compound, symmetry, method, reflectivity (450 nm) [%], reflectivity (550 nm) [%], reflectivity (633 nm) [%], reflectivity (650 nm) [%]
NiGe, #191, DFT-r2SCAN, 43, 55, 63, 64
Ag₄ZnSn, #123, DFT-r2SCAN, 81, 80, 81, 80
Ag5BiSe5, C2/m, DFT-r2SCAN, 39, 39, 35, 34
MgRh₂In₂, #127, DFT-r2SCAN, 40, 49, 50, 51
Hf3CuAu2Zn3, P-62m, DFT-r2SCAN, 49, 57, 60, 60
SrAg₄Zn₂, #139, DFT-r2SCAN, 70, 74, 75, 76
ScMg₂Cu, #63, DFT-r2SCAN, 56, 69, 71, 70
YMg₆Al, #38, DFT-r2SCAN, 68, 73, 76, 76
HfAgAuIn, #216, DFT-r2SCAN, 52, 55, 52, 51
RuRh₄Ga₅, #123, DFT-r2SCAN, 45, 46, 47, 47
Sc₆Ge₂TeS₃, #12, DFT-r2SCAN, 36, 40, 40, 40
Ca₃Cu₆Ga₅, #71, DFT-r2SCAN, 53, 63, 64, 65
AuHf4N2S, P-6m2, DFT-r2SCAN, 47, 58, 61, 61
Ir₂ZnSn₂, #71, DFT-r2SCAN, 38, 41, 49, 51
Sn5TeS4, C2/m, r2SCAN+rVV10, 62, 59, 58, 58
Cu4Zn2Ge, Cmmm, DFT-r2SCAN, 63, 70, 76, 77
AgGa₆Al, #2, DFT-r2SCAN, 81, 81, 80, 80
La2AlSi2, P4/mbm, DFT-r2SCAN, 53, 57, 55, 55
Ca₃MgAl, #221, DFT-r2SCAN, 50, 45, 57, 61
La₂Rh₄InSn₃, #115, DFT-r2SCAN, 49, 50, 49, 48
La6As3TeSe2, C2/m, r2SCAN+rVV10, 28, 26, 18, 17
Y₄Mg₃Ru₂, #10, DFT-r2SCAN, 53, 53, 58, 58
LaAgZn₂, #63, DFT-r2SCAN, 54, 63, 63, 62
CaYAu₂In₄, #38, DFT-r2SCAN, 61, 61, 60, 60